Calculated properties

DFT (r2SCAN) predicts that triclinic Ba1 Pt6 Si4 in P1, #1 has a field gradient Vzz (Ba) of -3.89 ×10²¹ V/m², a field gradient's asymmetry (Ba) of 0.63, a quadrupole coupling size (Ba) of 22.2 MHz and a highest NQR line (Ba) of 11.8 MHz.
DFT (r2SCAN) predicts that tetragonal Au1 Pt3 Sr2 Zn4 in P4̄m2, #115 has an interband ε2 (0.5 eV) of 70, an interband ε2 (0.75 eV) of 41, an interband ε2 (1 eV) of 38, an interband ε2 (1.25 eV) of 29, an interband ε2 (1.5 eV) of 24 and an interband ε2 (2 eV) of 16.
r2SCAN+rVV10 shifted to the HSE06 gap gives RbPb2LaBr8 in P2/m a refractive index at long wavelengths of 1.96, an electronic permittivity of 3.83, a refractive index at 589 nm of 2.03, a birefringence at long wavelengths of 0.066, a birefringence at 589 nm of 0.074 and a Abbe number of 18.
DFT (r2SCAN) predicts that tetragonal Pd9 Sn2 Ta1 in P4/mmm, #123 has a permittivity at 633 nm (ε1) of -3.0 and a permittivity at 633 nm (ε2) of 35.
DFT (r2SCAN) gives tetragonal Ge2 Ir1 Pd1 Sr1 in I4̄m2, #119 a reflectance (450 nm) of 38 %, a reflectance (550 nm) of 40 %, a reflectance (633 nm) of 52 % and a reflectance (650 nm) of 52 %.
r2SCAN+U shifted to the HSE06 gap predicts that triclinic Cs1 F12 Rb2 V3 in P1̄, #2 has a refractive index at 589 nm (at 10° from c) of 1.49, a refractive index at 589 nm (at 21° from b) of 1.50 and a refractive index at 589 nm (nearly perpendicular to the bc plane) of 1.53.
DFT (r2SCAN) predicts that Ta4VW5 in P4/mmm has a formation energy of -0.1 eV/atom.
Experimentally, Na2Ba2SrAl4F20 (bøgvadite) has a density of 3.898 g/cm³ (single crystal, X-ray cell). DFT (r2SCAN) predicts that Na2Ba2SrAl4F20 in P21/c has a shear modulus of 30.0 GPa, a Young's modulus of 78.3 GPa, a Poisson ratio of 0.31, a density of 3.99 g/cm³, a hydrostatic bulk modulus of 67.2 GPa and a universal anisotropy index of 0.30.